Simulation summary

r²SCAN+rVV10 with HSE06 band edges gives the cubic CdS (110)/trigonal SrMg₂As₂ (101̄1) interface a valence band discontinuity ΔE_v (positive if higher in CdS) of -1.09 eV and a conduction band discontinuity ΔE_c (positive if higher in CdS) of -0.84 eV. r²SCAN+rVV10 with HSE06 band edges predicts that the tetragonal CuGaSe₂ (110)/cubic CuCl (110) interface (remark: this method missed its lab check) has a valence band discontinuity ΔE_v (positive if higher in CuGaSe₂) of 0.47 eV and a conduction band discontinuity ΔE_c (positive if higher in CuGaSe₂) of -0.53 eV.